Simulation summary

When Ga4SbSe3 in I4/mmm is calculated with r2SCAN, the bulk elastic modulus is 67 GPa.
When tetragonal Ti2CoZn in P4/mmm is calculated with PBEsol, the bulk elastic modulus is 155 GPa.